| compound | space group | case | theory | result |
|---|---|---|---|---|
| Cs₂LiAgBr₂Cl₂ | Pmm2 | - | HSE | average distance between each Cl atom and its closest neighbour 2.586 Å |
| CuSbF₆ | Fm3̄m | - | GGA-PBEsol | DOS within ~0.4 eV of EF 0.305 states/eV per atom; spin polarization near EF -33.02 %; largest local spin magnetic moment μ_spin 0.168 Bohr magnetons |
| Sc₃Ru₄Si | P4/mmm | - | r²SCAN | unit cell dimension a 3.119 Å; cell parameter along the c axis 12.58 Å |
| TaNi₉Sb₂ | P4/mmm | W(Ta), on 1 of 4 sublattice sites | SOGGA | substitution energy 1.37 eV |